| crystal | space group | method | computed energy gap [eV] |
|---|---|---|---|
| LuYCr2O8 | F222, orthorhombic | HSE06 | 1.91 |
| CaPtGa2Al | Imm2, orthorhombic | r2SCAN | 0.00 |